MgCoZn12 [C2/m]
functional: r2SCAN
field gradient Vzz (Mg): -2.77 ×10²¹ V/m²
field gradient's asymmetry (Mg): 0.22
quadrupole coupling size (Mg): 13.3 MHz
highest NQR line (Mg): 3.96 MHz
field gradient Vzz (Co): 1.73 ×10²¹ V/m²
field gradient's asymmetry (Co): 0.58

Na2SrMg(PO4)2 [P21/c, #14]
functional: r2SCAN
field gradient Vzz (Sr): 3.37 ×10²¹ V/m²
field gradient's asymmetry (Sr): 0.97
quadrupole coupling size (Sr): 24.9 MHz
highest NQR line (Sr): 3.81 MHz

Zr4TcZn3 [P4/mmm, #123]
functional: r2SCAN
field gradient Vzz (Tc): 3.63 ×10²¹ V/m²
field gradient's asymmetry (Tc): 0.00
quadrupole coupling size (Tc): 11.3 MHz
highest NQR line (Tc): 1.88 MHz

K4Y3BiSe8 [R-3m, #166]
functional: r²SCAN+rVV10
field gradient Vzz (Y): 1.23 ×10²¹ V/m²
field gradient's asymmetry (Y): 0.18
field gradient Vzz (Bi): -5.53 ×10²¹ V/m²
field gradient's asymmetry (Bi): 0.00
quadrupole coupling size (Bi): 56.4 MHz
highest NQR line (Bi): 9.40 MHz

BaSrAuGe2Si [Fmmm, #69]
functional: r2SCAN
field gradient Vzz (Ba): 2.14 ×10²¹ V/m²
field gradient's asymmetry (Ba): 0.70
quadrupole coupling size (Ba): 12.2 MHz
highest NQR line (Ba): 6.60 MHz
field gradient Vzz (Sr): -1.57 ×10²¹ V/m²
field gradient's asymmetry (Sr): 0.66

Ba2Pt3AuSi4 [P-4m2, #115]
functional: r2SCAN
field gradient Vzz (Ba): 2.55 ×10²¹ V/m²
field gradient's asymmetry (Ba): 0.31
quadrupole coupling size (Ba): 14.5 MHz
highest NQR line (Ba): 7.38 MHz

Ba3Sc2NbO9 [P-3m1, #164]
functional: r2SCAN
field gradient Vzz (Sc): -0.25 ×10²¹ V/m²
field gradient's asymmetry (Sc): 0.00
quadrupole coupling size (Sc): 1.33 MHz
highest NQR line (Sc): 0.286 MHz
field gradient Vzz (Nb): 0.16 ×10²¹ V/m²
field gradient's asymmetry (Nb): 0.00

Zr6RuO [P-1, #2]
functional: r2SCAN
field gradient Vzz (Ru): 11.1 ×10²¹ V/m²
field gradient's asymmetry (Ru): 0.20
quadrupole coupling size (Ru): 124 MHz
highest NQR line (Ru): 36.9 MHz
field gradient Vzz (O): 1.67 ×10²¹ V/m²
field gradient's asymmetry (O): 0.84

ZrP2S6 [R3]
functional: r²SCAN+rVV10
field gradient Vzz (Zr): -4.72 ×10²¹ V/m²
field gradient's asymmetry (Zr): 0.00
quadrupole coupling size (Zr): 20.1 MHz
highest NQR line (Zr): 6.03 MHz

Mg2Ni2RhZn5 [P4/mbm]
functional: r2SCAN
field gradient Vzz (Mg): -2.31 ×10²¹ V/m²
field gradient's asymmetry (Mg): 0.86
quadrupole coupling size (Mg): 11.1 MHz
highest NQR line (Mg): 3.00 MHz
field gradient Vzz (Ni): -1.30 ×10²¹ V/m²
field gradient's asymmetry (Ni): 0.37

RuTeSe [Fdd2]
functional: r2SCAN
field gradient Vzz (Ru): -6.79 ×10²¹ V/m²
field gradient's asymmetry (Ru): 0.58
quadrupole coupling size (Ru): 75.6 MHz
highest NQR line (Ru): 21.4 MHz
field gradient Vzz (Te): 36.3 ×10²¹ V/m²
field gradient's asymmetry (Te): 0.43

GeSe [I4/m, #87]
functional: r²SCAN+rVV10
field gradient Vzz (Ge): -8.53 ×10²¹ V/m²
field gradient's asymmetry (Ge): 0.86
quadrupole coupling size (Ge): 40.4 MHz
highest NQR line (Ge): 6.32 MHz
field gradient Vzz (Se): -3.30 ×10²¹ V/m²
field gradient's asymmetry (Se): 0.69

Pd3BiTe [P2/m]
functional: r2SCAN
field gradient Vzz (Bi): -29.0 ×10²¹ V/m²
field gradient's asymmetry (Bi): 0.48
quadrupole coupling size (Bi): 296 MHz
highest NQR line (Bi): 48.4 MHz
field gradient Vzz (Te): 16.1 ×10²¹ V/m²
field gradient's asymmetry (Te): 0.74

MgPdAu4 [C2/m, #12]
functional: r2SCAN
field gradient Vzz (Mg): -0.22 ×10²¹ V/m²
field gradient's asymmetry (Mg): 0.85
quadrupole coupling size (Mg): 1.06 MHz
highest NQR line (Mg): 0.287 MHz
field gradient Vzz (Pd): 5.40 ×10²¹ V/m²
field gradient's asymmetry (Pd): 0.33

K3BiPu3Se8 [R-3m, #166]
functional: r²SCAN+rVV10
field gradient Vzz (K): -1.15 ×10²¹ V/m²
field gradient's asymmetry (K): 0.77
quadrupole coupling size (K): 1.67 MHz
highest NQR line (K): 0.915 MHz
field gradient Vzz (Bi): -11.2 ×10²¹ V/m²
field gradient's asymmetry (Bi): 0.00

LaN2 [C2/c, #15]
functional: r2SCAN
field gradient Vzz (La): 9.45 ×10²¹ V/m²
field gradient's asymmetry (La): 0.08
quadrupole coupling size (La): 47.1 MHz
highest NQR line (La): 10.1 MHz
field gradient Vzz (N): 1.86 ×10²¹ V/m²
field gradient's asymmetry (N): 0.82